Computed values

The reaction Ga(CH3)3(g) + H* → Ga(CH3)2* + CH4(g) (exchange with a surface group; the molecule's C atom bonds to the surface group's H atom, and the rest of the molecule stays on the surface) at a surface Ga atom on H-precovered GaN(0001) (three out of four top-layer atoms carry H, 1.05 nm² simulation cell) was studied in rev-vdW-DF2//r²SCAN+rVV10 (remark: not checked against measurements; other bonds change too; the product isn't quite the equation's), where its reverse reaction barrier relative to the adsorbed product state equals 0.94 eV.

Within HSE06-D3(BJ)//r²SCAN+rVV10 with a ωB97M-V cluster correction, the etch step (*Si)SiF3 + HF(g) → *SiH + SiF4(g) (HF breaking the last Si-Si back bond; once the site has reacted with 2 F2) on Si(110), with one F on each top Si atom (1.25 nm² cell) (remark: r2SCAN+rVV10 missed its lab check on barriers; a higher saddle may lie on the way; a lower path may exist; may include the relief of strain in an etched pit) is found to have an activation energy of the reverse reaction starting from the adsorbed products of 4.49 eV.